| Crystal | Symmetry | System | Functional | Remark | Result |
|---|---|---|---|---|---|
| orthorhombic Zr3GaN | #63 | - | DFT (PBEsol) | - | average volume per atom 16.7 Å3/atom |
| monoclinic CuV3O8 | #12 | +1% (010) biaxial strain, out-of-plane dimension fixed | r2SCAN+D3(BJ) | doubtful: the result may have an error that comes from the set-up or the analysis | net magnetization 0.15 μ_B/atom |
| rhombohedral BeZnSeTe | #160 | - | WC | - | average volume per atom 22.2 Å3/atom |
| Rb2KAu3Sb2 | R-3m | - | DFT (PBEsol) | - | electron band mass 0.28 m_0 |
| Zr3PtS6Se2 | P3m1 | - | r2SCAN+rVV10 | - | average volume per atom 22.9 Å3/atom |
| hexagonal Li2NbVS4 | #187 | - | DFT (PBEsol) | - | formation energy from the elements -1.34 eV per atom |
| orthorhombic CPb3 | #59 | - | DFT (r2SCAN) | - | ρ 9.077 g/cm³; average distance from each atom to its closest neighbor 2.283 angstrom; lattice parameter a 3.627 angstrom; b 8.279 angstrom; lattice constant c 7.721 angstrom; mean distance between the carbon site and the 4 closest atoms 2.294 angstrom |
| hexagonal Mg2Ga2O5 | #194 | in the unit cell of Mg2In2O5 | SCAN | - | median optical transition energy 7.479 eV |